When Mn on B's site in BN (space group F-43m) (charge -1, spin 5/2, about Td symmetry, nucleus: B with 4 N at 1.50 to 1.59 Å, 2.6 Å from the atom with the most spin, mean of 12 alike) is calculated with r2SCAN on HSE06 geometries (remark: in a test radical the isotropic part was over 25% off the all-electron value), the isotropic ¹¹B hyperfine coupling a is 2.38 MHz and the axial ¹¹B hyperfine coupling b (A∥ = a + 2b) is 1.23 MHz.